First-principles data

Crystal; Space group; Case; Functional; Result
Au5Zn; P-62m; -; LDA (VWN); DOS within ~0.2 eV of E_F 0.280 states/eV per atom
tetragonal Al3Ni2Co3Ti2; No. 99; uniaxial [100] strain of +4.5%; MS0; "DOS within ~0.2 eV of E_F 0.449 states/eV per atom; spin polarisation of the electronic states near the Fermi level 38.20 %; max. atomic spin moment m_s 1.328 Bohr magnetons"
trigonal GaTlSTe; No. 156; (0001)-plane biaxial strain: +1%; vdW-DF-C09; "DOS within ~0.2 eV of E_F 0.122 states/eV per atom; strain energy E_s 0.820 meV per atom; average in-plane stress (tensile positive) 0.512 GPa"
cubic AuPt2; No. 227; -; HSE06 hybrid DFT; DOS within ~0.2 eV of E_F 0.355 states/eV per atom
tetragonal Mo4W2Nb; No. 107; -; GGA-PBEsol; DOS within ~0.2 eV of E_F 0.469 states/eV per atom
monoclinic In3Au2Sc2; No. 12; -; r2SCAN meta-GGA; DOS within ~0.2 eV of E_F 0.364 states/eV per atom
rock salt YSe; -; +1.6% axial strain along [001] at fixed cross-section; M06-SX; "DOS within ~0.2 eV of E_F 0.404 states/eV per atom; average Fermi velocity 10.44 10⁵ m/s; strain energy E_s 3.321 meV per atom; uniaxial stress σ (positive in tension) 3.013 GPa"
ScMnNi4; F-43m; -; DFT-LDA; "DOS within ~0.2 eV of E_F 0.910 states/eV per atom; spin polarisation of the electronic states near the Fermi level -40.86 %; max. atomic spin moment m_s 3.540 Bohr magnetons"